When the Li-Rh-Sc compound LiRhSc2 (space group Fm-3m, cubic) is calculated with r2SCAN (remark: without LO-TO splitting), the highest phonon wavenumber at q = 0 (without LO–TO splitting) is 400 cm^-1.

We ran PET-OMAD-S (machine-learned potential) on NbTi3Si8 (niobium titanium silicide) (space group Pmm2, orthorhombic) (remark: without LO-TO splitting) and found that its highest phonon wavenumber at q = 0 (without LO–TO splitting) is 456 cm^-1.